When monoclinic Ta$_3$NbO$_{10}$ in Cm is calculated with SevenNet-l3i5 (machine-learned potential), the energy of formation is -2.8 eV/atom.